First-principles data

LaNbO$_{4}$(001) (I4$_{1}$/a), 5.9 Å slab / PBEsol / E$_{vac}$ − E$_{VBM}$ 6.80 eV
TaNbO5 (Pmn21) / HSE06 / computed band gap E$_{g}$ 3.46 eV
hcp Cu (P63/mmc), (0001) surface, 8.2 Å film / revPBE / near-Fermi-level density of states (DOS, window half-width ≈ 0.2 eV) 0.370 states/eV per atom
GeSiCSn (R3m) / PBE+D3(BJ) / near-Fermi-level density of states (DOS, window half-width ≈ 0.4 eV) 0.056 states/eV per atom
GaAl3N4 (Pm) / PBE / E$_{f}$ -1.15 eV per atom
ordered TiGe$_{0.5}$Si$_{1.5}$(100) (C2), 8.4 Å slab / LDA / near-Fermi-level density of states (DOS, window half-width ≈ 0.2 eV) 0.522 states/eV per atom
ZnGeO$_{3}$ ilmenite(11-20), 5.0 Å slab / PBEsol / computed smallest direct gap 2.073 eV
Mo$_{3}$WS$_{4}$Se$_{4}$ (R3m), 2D sheet, number of layers: 1 / PBE+D3(BJ) / E$_{f}$ -0.72 eV per atom
Ta$_{2}$NbN$_{3}$ (Amm2), chlorine at the nitrogen position (next to 2 Nb and 4 Ta), 1-in-15 replacement / MACE-MPA-0 (machine-learned potential) / substitutional energy 4.17 eV
BaSrGa$_{3}$Al (P3m1) / PET-OMAD-S (machine-learned potential) / E$_{f}$ -0.42 eV per atom
TaNbW$_{2}$As$_{8}$ (Cm) / r2SCAN / average volume per atom 17.6 Å³ per atom
CdInAlO$_{4}$(11-20) (R3m), 6.6 Å slab / PBE+D3 / electron affinity 4.79 eV
MgCuF$_{3}$ (Pm-3m) / r2SCAN / average volume per atom 11.3 Å³ per atom
Pt$_{2}$AgCu$_{4}$Al$_{3}$(010) (Cm), 6.3 Å slab / PBEsol / work function φ 4.44 eV
InGaN2 (Cm) / HSE06 (remark: doubtful: it includes the strain energy of another functional's geometry) / mixing enthalpy with respect to P63mc InN and P63mc GaN 23.63 meV atom⁻¹
ordered ZnS$_{0.75}$Se$_{0.25}$ (P3m1), neutral selenium vacancy, vs. pure elements, 32 atoms/cell / PBEsol / formation enthalpy 3.30 eV